r²SCAN run on RuPtNi2Ge4 in Pm, +2.4% biaxial strain in the (001) plane, other dimensions held finished: density of states within about 0.2 eV of the Fermi level = 0.279 states/eV per atom
GGA-PBE run on Ti3SeS2 in P-6m2, #187, -0.5% [0001] uniaxial strain (remark: doubtful) finished: density of states within about 0.2 eV of the Fermi level = 0.229 states/eV per atom
PW91 run on Cd2Zr in Fd-3m, #227 finished: density of states within about 0.2 eV of the Fermi level = 1.375 states/eV per atom
GGA-PBE run on Pt3Sn in Pm-3m, #221, cell parameters taken from VPt3 finished: density of states within about 0.2 eV of the Fermi level = 0.278 states/eV per atom